First-principles data

Ag2TiS3 (Cmc21); Hartree-Fock; calculated smallest direct gap 8.114 eV
Zr2Cu3AgSn4 (C222); HSE06; density of states within about 0.2 eV of the Fermi level 0.294 states/eV per atom
Sn₇S₃SeTe₃ (R3m); PBEsol; energy of formation -0.37 eV per atom
SnCa₂I₆ (R3̄m); LDA; mean electron mass 0.38 electron masses
Sn2LaTaO6 (R-3); MS2 (remark: doubtful: it includes the strain energy of another functional's geometry); energy of formation -2.29 eV per atom
gamma-UNa₂F₆; HSE06; net moment 0.22 μB per atom
LaAgSbF (P4/nmm), -2% uniaxial strain along [001]; PBEsol; volume 20.4 Å³ per atom
NiAlMo₈W₂ (P1̄); r2SCAN; density of states within about 0.4 eV of the Fermi level 0.790 states/eV per atom